At the HISS level, MnGa2Al6 (P-6) (remark: doubtful: it includes the strain energy of another functional's geometry) shows an energy relative to the P-62m ordering with 0% unlike pairs of 74.13 meV per atom.

At the PET-OMat-S (machine-learned potential) level, Co4SnU (F-43m, No. 216) shows a V/N of 14.1 Å³ per atom.

At the PET-MAD-S 1.6 (machine-learned potential) level, HgSnAs2 (Cm) shows a V/N of 28.8 Å³ per atom.

At the MACE-MPA-0 (machine-learned potential) level, Mn6ZnSn (Pm) (remark: doubtful) shows a polycrystalline shear modulus in the Voigt-Reuss-Hill approximation of 48.67 GPa, an aggregate Young's modulus Y (VRH) of 122.1 GPa, a ν_VRH of 0.255, an aggregate compressional wave velocity VP of 4.295 km/s, an isotropic aggregate VS of 2.465 km/s and a θD^el of 343.9 K.

According to PBEsol, CuN2Pd (I-42d, No. 122) has a V/N of 11.6 Å³ per atom.

At the HSEsol level, Al3In5PSb7 (Pmm2, No. 25) shows a calculated minimum direct band gap of 0.555 eV.

According to vdW-DF-C09, Nb3Al2 (P4/mbm) (remark: doubtful: it includes the strain energy of another functional's geometry) has a formation enthalpy of -0.21 eV/atom.

According to HSE06+D3, rhombohedral S (R-3) (at 4 GPa) has a volume change of -23.82 %.

According to HSE06, FeNi3 (Pmmn, No. 59) (ε_biax = -3% in the (001) plane, all other strains zero) has a calculated electronic band gap of 0.00 eV.

At the MACE-MPA-0 (machine-learned potential) level, Cs2O4PTl (Imm2, No. 44) (remark: without LO-TO splitting) shows a maximum zone-center phonon frequency (no LO-TO splitting) of 946 1/cm.

At the r2SCAN level, Mo4Nb3Ru2 (P-3m1, No. 164) shows a theoretical density of 10.06 g/cc, an average nearest-neighbour interatomic distance of 2.716 Å, an a of 4.487 Å, a lattice parameter c of 8.185 Å and a ⟨d⟩ from the Ru site to its 14 NNs of 2.922 Å.

At the HSE06 level, rhombohedral BiFeO3 (R3c) (+1.8% shear strain between [1-100] and [11-20]) (remark: doubtful) shows a hole eff. mass (directional harmonic avg.) of 1.737 m0.

According to HSE06, Cu3K2P2Rb (R-3m, No. 166) has an a of 5.804 Å, a lattice parameter c of 20.12 Å, a theoretical density of 3.532 g/cc, an average nearest-neighbour interatomic distance of 2.704 Å, a shortest Cu–neighbor distance in the first coordination shell of 2.253 Å and a longest center-to-vertex distance in the Cu coordination polyhedron of 2.253 Å.

According to vdW-DF-cx, MoSe8V2W (Cm, No. 8) has an average DOS within approximately ±0.4 eV of the Fermi level of 0.415 states/eV per atom.

At the HSE06 level, Bi2SbScTe6 (Pm, No. 6) (remark: doubtful: it includes the strain energy of another functional's geometry) shows a formation enthalpy of -0.52 eV/atom.

At the HSE06 level, Ti3Mo5 (P4/mmm) (-2.4% biaxial strain in the (110) plane) shows an average DOS within approximately ±0.2 eV of the Fermi level of 0.861 states/eV per atom, a strain energy per atom of 11.51 meV per atom and an average in-plane stress (σxx + σyy)/2 (tensile > 0) of -5.162 GPa.

At the HSE06 level, Co2Sc2Zr3 (C2/m, No. 12) (external pressure of 3 GPa) shows a calculated electronic band gap of 0.00 eV.

According to PBEsol+D3, Cd3KLiO4 (Cm, No. 8) has a hole eff. mass (directional harmonic avg.) of 0.742 m0.

According to SevenNet-l3i5 (machine-learned potential), Co2NiW (I-4m2, No. 119) (remark: without LO-TO splitting) has a maximum zone-center phonon frequency (no LO-TO splitting) of 272 1/cm.

According to r2SCAN, BiNb2Ni (P21/m, No. 11) (under biaxial strain of -0.5% in the (010) plane) has an a of 6.012 Å, a b-axis lattice constant of 3.721 Å, a lattice parameter c of 6.805 Å, a theoretical density of 10.33 g/cc, an average nearest-neighbour interatomic distance of 2.601 Å and a shortest Ni–neighbor distance in the first coordination shell of 2.567 Å.

According to PBEsol, CMo2P2Sr2 (C2/m, No. 12) (under biaxial strain of +1% in the (100) plane) has a V/N of 19.7 Å³ per atom.

At the HSE06 level, EuMg5 (P6/mmm, No. 191) shows an average DOS within approximately ±0.2 eV of the Fermi level of 0.522 states/eV per atom, a spin polarization P close to the Fermi level of -4.50 % and a largest local magnetic moment (spin contribution) of 7.058 μB.

According to HISS, Cu2GePY (I4mm, No. 107) has a calculated electronic band gap of 0.00 eV.

According to PET-MAD-S 1.6 (machine-learned potential), In3KSb2Te2 (P-4m2, No. 115) has a formation enthalpy of -0.51 eV/atom.

According to SevenNet-0 (machine-learned potential), MnFe5CoGe (P2/m) has a V/N of 11.6 Å³ per atom.

At the PBEsol level, GaIr4Mn3 (Pmmm, No. 47) (remark: doubtful) shows a formation enthalpy of -0.28 eV/atom.

According to optB88-vdW, CdCl6Sn (R-3, No. 148) has a hole eff. mass (directional harmonic avg.) of 1.134 m0, a polycrystalline shear modulus in the Voigt-Reuss-Hill approximation of 14.95 GPa, an aggregate Young's modulus Y (VRH) of 39.09 GPa, a C11 of 52.33 GPa and a C12 of 22.93 GPa.

According to r2SCAN, Ag2As2CaLi2 (R-3m, No. 166) (uniaxial strain ∥ [0001]: +0.75%) has an a of 4.443 Å, a lattice parameter c of 23.24 Å, a theoretical density of 5.260 g/cc, an average nearest-neighbour interatomic distance of 2.693 Å, a shortest Ag–neighbor distance in the first coordination shell of 2.597 Å and a longest center-to-vertex distance in the Ag coordination polyhedron of 2.737 Å.

According to PBEsol, SSe3SiSn2 (Cc, No. 9) has a hole eff. mass (directional harmonic avg.) of 0.415 m0 and an energy relative to the Cm ordering with 56% unlike pairs of -16.77 meV per atom.

At the optB86b-vdW level, Co7Cu5 (P3m1, No. 156) (remark: doubtful: it includes the strain energy of another functional's geometry) shows a formation enthalpy of 0.08 eV/atom.

According to PBEsol, Ba4SiF4 (C2/m) has an avg. 1NN shell distance (F site) of 2.796 Å.

According to v2-sregTM, AgFeS2 (P63/mmc) has a net magnetization of 0.25 μB/atom.